Simulation summary

compound & case & method & remark & spin moment change Δm_s of the FM slab on coating [μB per molecule] \\
\hline
Co(0001) (clean surface) & ordered monolayer of the alkyne C10H18 (R-C≡CH → RCC* + ½ H2, R = octyl), 3.81 × 10¹⁴ molecules/cm², 1 per cell & optB88-vdW on rev-vdW-DF2 geometries & not checked against measurements; uncertain by about 0.2 μB & -1.8 \\